Ag (Fm-3m), N_i defect, most stable site, N next to 6 Ag
functional: r²SCAN
vibrational energy ħω of N in the fixed host (lowest of three modes): 46 meV
vibrational energy ħω of N in the fixed host (middle of three modes): 46 meV
vibrational energy ħω of N in the fixed host (highest of three modes): 46 meV